Compound	Symmetry	Functional	Hole mass (harmonic mean over directions) [m_e]
tetragonal SrLiBi	I4_1md	r2SCAN+D3(BJ)	0.648